Calculated properties

Compound & Space group & Functional & Onset of strong absorption (10 per μm) [eV] & Reflectance at 589 nm [%] & Refractive index at 589 nm & Extinction coefficient at 589 nm & Refractive index at 193 nm & Extinction coefficient at 193 nm \\
\hline
InAg3Ga4S8 & P4/m, #83 & hybrid DFT (HSE06) & 1.875 & 21.10 & 2.563 & 0.546 & 2.281 & 1.938 \\
Cs2LiAgBr4 & P4mm & DFT (PBEsol) & 3.924 & 11.06 & 1.996 & 0.000 & 2.444 & 1.077 \\